Crystal	Case	Theory	Remark	Etch product desorption energy [eV]
anatase TiO<sub>2</sub>(101) covered with 10.3 F per nm²	reaction TiCl4* → Ti vacancy + TiCl4(g) at a top Ti atom (originally bonded to 4 O and 2 F), 1.16 nm² slab cell	RPBE//r2SCAN+rVV10	not checked against measurements; a state may be metastable	-0.02
5-fold site of α-AlF<sub>3</sub>(01-12)	reaction Al(CH3CN)* + 3 F* → Al vacancy + AlF3(CH3CN)(g) at a top Al atom (originally bonded to 5 F), 1.92 nm² slab cell	ωB97M-V//r2SCAN+rVV10	not checked against measurements	5.98
fluorinated α-Al<sub>2</sub>O<sub>3</sub>(0001), θ(F) = 10.2 nm⁻²	reaction Al(py)2* + 3 F* → Al vacancy + AlF3(py)2(g) (py = pyridine) at a top Al atom (originally bonded to 3 F and 3 O), 1.37 nm² cell of a rebuilt version of the surface	ωB97M-V//r2SCAN+rVV10	not checked against measurements; a state may be metastable; the starting site has a lower form; the surface has many rebuilt forms, and lower ones may exist	5.16
LaF<sub>3</sub> surface with (0001) orientation	reaction La(C2H5)2* + F* → La vacancy + LaF(C2H5)2(g) at a top La atom (originally bonded to 9 F), 1.33 nm² slab cell	HSE06-D3(BJ)//r2SCAN+rVV10	not checked against measurements; a state may be metastable	5.44
fivefold site of ScF<sub>3</sub>(100)	reaction ScCl* + 2 F* → Sc vacancy + ScF2Cl(g) at a top Sc atom (originally bonded to 5 F), 1.62 nm² slab cell	r2SCAN+rVV10	not checked against measurements; the vacancy's form may be peculiar to r2SCAN+rVV10	5.47
δ-ZnCl<sub>2</sub>(100) surface	reaction Zn(NMe2)2* → Zn vacancy + Zn(NMe2)2(g) at a top Zn atom (originally bonded to 4 Cl), 1.82 nm² slab cell	ωB97M-V//r2SCAN+rVV10	not checked against measurements	3.74
β-ZrF<sub>4</sub>(100) with one ZrF<sub>4</sub> adunit	reaction ZrCl* + 3 F* → ZrF3Cl(g) at the added Zr atom (originally bonded to 6 F), 1.54 nm² slab cell	ωB97M-V//r2SCAN+rVV10	not checked against measurements	1.97
SnF<sub>4</sub> surface with (001) orientation	reaction Sn(acac)4* → Sn vacancy + Sn(acac)4(g) at a top Sn atom (originally bonded to 6 F), 1.65 nm² slab cell	ωB97M-V//r2SCAN+rVV10	not checked against measurements; a state is an ion pair, not a neutral adsorbed molecule; a state may be metastable; crowded by its periodic images	4.39